Calculated properties

vdW-DF-cx predicts that magnesium-site zinc in Ca3Mg2Ag [P4/mmm, No. 123] (1 in 8) (remark: doubtful: it includes the strain energy of another functional's geometry) has an energy of substitution of 0.0 eV.
GGA-PBEsol predicts that IrRh2Co5 [C2221] has a DOS within ~0.4 eV of E_F of 1.500 states/eV per atom, a spin polarization P close to the Fermi level of -15.04 %, a largest atomic spin magnetic moment of 1.486 Bohr magnetons and an E_mix (ref. Rh3Co5 and Ir3Co5, both I-4m2) of -2.398 meV atom⁻¹.
HSE gives calcium-site strontium (8-fold site) in Ca4IrO6 [R-3c, No. 167] (1 in 16) a calculated max. energy gap near E_F of 2.563 eV, a calculated gap between the highest occupied and lowest unoccupied levels of 1.071 eV, a total magnetic moment per cell of 4 Bohr magnetons and a largest atomic spin magnetic moment of 0.580 Bohr magnetons.
LDA gives the (100) La3Si2C2 surface [I4/mmm, No. 139] (5.7 Å film) a DOS within ~0.2 eV of E_F of 0.773 states/eV per atom.
In experiments on undoped Al2O3 (α, R-3c), the band gap is 8.8 eV (direct). r2SCAN+rVV10 predicts that aluminum-site cadmium (site 6 of 6) in Al2O3 [Pm, No. 6] (1 in 12) has a calculated max. energy gap near E_F of 4.046 eV and a calculated gap between the highest occupied and lowest unoccupied levels of 0.086 eV.
r²SCAN predicts that Ru substituting for Si in Hf5Si3 [P63/mcm] (1 in 12) has a DOS within ~0.4 eV of E_F of 0.546 states/eV per atom.
r²SCAN predicts that mercury-site copper in CsLiHgSe2 [Cmme, No. 67] (1 in 6) has an energy of substitution of 1.1 eV.
Experimentally, undoped Ta2O5 (phase not stated) has a band gap of 4.0 eV (approximate). HSE predicts that tantalum-site tin in Ta2O5 [Cmmm, No. 65] (12.5% Sn) has a calculated max. energy gap near E_F of 3.749 eV and a calculated gap between the highest occupied and lowest unoccupied levels of 0.000 eV.
In experiments on undoped Ga2O3 (α, corundum, R-3c), the band gap is 5.1 eV. DD-RSH-CAM gives oxygen-site arsenic in α-Ga2O3 (1 in 24) a calculated max. energy gap near E_F of 2.605 eV, a calculated gap between the highest occupied and lowest unoccupied levels of 2.605 eV, a total magnetic moment per cell of 1 Bohr magnetons and a largest atomic spin magnetic moment of 0.340 Bohr magnetons.
GGA-PBEsol gives MgAgCu [P4/nmm, No. 129] a DOS within ~0.4 eV of E_F of 0.286 states/eV per atom.
PBEsol+DMFT predicts that platinum-site molybdenum in cooperite (PtS) (12.5% Mo) has a highest long-lived on-site d-electron moment in the paramagnetic (PM) phase of 3.369 Bohr magnetons and a largest equal-time local magnetic moment of any d shell of 3.555 Bohr magnetons.
r²SCAN gives a neutral Rh vacancy (7-fold site) in Sr3Rh7Cu2 [C2/m] (36-atom cell) an average outward displacement of the defect's nearest neighbors of 0.043 Å and a maximum host-atom displacement Δr_max of 0.133 Å.
HSE gives a neutral Mg-on-Ir antisite in MgIrPtZn [F-43m] (32-atom cell, from the pure elements) (remark: doubtful: it includes the strain energy of another functional's geometry) a formation enthalpy of -0.2 eV.
PET-MAD-S 1.6 (machine-learned potential) gives a neutral boron interstitial defect in RhZn15 [P312, No. 149] (48-atom cell, Rh-rich) a formation enthalpy of 2.2 eV.
HSE gives the (010) W2TiVO8 surface [Imm2, No. 44] (10.1 Å film) a DOS within ~0.2 eV of E_F of 0.085 states/eV per atom, a spin polarization P close to the Fermi level of 26.96 % and a largest atomic spin magnetic moment of 1.608 Bohr magnetons.
r²SCAN predicts that WRu3CoSi5 [P4mm, No. 99] has a DOS within ~0.4 eV of E_F of 0.441 states/eV per atom.
r²SCAN gives a (100) slab of hashemite (BaCrO4) (13.5 Å film) a surface energy γ of 0.5 J/m2.
GGA-PBEsol predicts that a neutral C interstitial in Am [I4/mmm] (32-atom cell) has a DOS within ~0.4 eV of E_F of 2.102 states/eV per atom, a spin polarization P close to the Fermi level of 0.16 %, a total magnetic moment per cell of 0.384 Bohr magnetons and a largest atomic spin magnetic moment of 6.123 Bohr magnetons.
HSE predicts that the (110) surface of TaRu2In [P4/mmm] (4.5 Å film) has a calculated band gap E_g of 0.0 eV.
HSE12 predicts that a neutral Ni-on-Hf antisite in HfNi4Al3 [R-3m] (32-atom cell) has a DOS within ~0.4 eV of E_F of 0.334 states/eV per atom.
r²SCAN gives the (100) CoPt2Ni surface [I4/mmm, No. 139] (7.5 Å film) a work function of 5.1 eV.
r²SCAN gives a (10-10) slab of Sc3RhCu2 (about 8 Å thick ({211} on the underlying cubic axes), with Ag for the outermost Cu) a DOS within ~0.2 eV of E_F of 0.761 states/eV per atom.
HSE predicts that Mg3PtAu2 [P4/mmm] (remark: doubtful: it includes the strain energy of another functional's geometry) has an E_f of -0.7 eV atom⁻¹.
LDA predicts that Cs2RbFeF6 [Fm-3m, No. 225] has a largest atomic spin magnetic moment of 4.277 Bohr magnetons.